| Formula | Space group | System | Method | Electronic density of states near the Fermi level (within about 0.4 eV) [states/eV per atom] |
|---|---|---|---|---|
| SnGe | R3m | Sb substituting for Sn (site 1 of 4), 1 in 16 | BEEF-vdW | 0.148 |